CaAg$_{8}$Al$_{7}$Te$_{16}$ (space group I-4, No. 82) | HSEsol | mass density 5.33 g cm⁻³ | decomposition energy ΔE$_{d}$ (compound minus competing phases) 57 meV/atom
(100) Lu$_{3}$Si$_{4}$ surface (space group Immm, No. 71) | r2SCAN meta-GGA | surface energy σ 1.17 J m⁻²
(110) FeCo$_{2}$ surface (space group P4/mmm, No. 123) | r2SCAN meta-GGA (remark: on (110), next to Co and Fe) | r2SCAN N$_{2}$* dissociation barrier 1.63 eV | E$_{a}$(N$_{2}$(g) dissociative adsorption, r2SCAN) 1.27 eV | N$_{2}$ dissociated-state energy with the fragments next to each other (r2SCAN meta-GGA) -0.72 eV | r2SCAN saddle-point energy for N$_{2}$ dissociation 1.270 eV
PdInSb (space group F-43m, No. 216) | r²SCAN+rVV10 | volume 22.3 A^3/atom